We ran r²SCAN on Cd₃Mg₂S₂Se₃ (Cm) and found that its calculated minimum vertical band gap is 1.727 eV.